Calculated properties

The (0001) surface of RbYTe2 in P63/mmc (ending in half a plane of Rb over Te, from the bulk band edges) was studied in r2SCAN+rVV10 (remark: The ionisation energy lies outside the usual range, so it may be wrong), where its EA equals 0.1 eV.